Compound, Symmetry, Method, E_form [eV per atom], measured
potassium hydride, Fm-3m, HSEsol, -0.25, "formation enthalpy -57.8 kJ/mol (298 K, standard heat of formation)"